When Zr₂CoGa [P2₁/m] is calculated with PBEsol, the atomic volume is 17.5 Å³ per atom.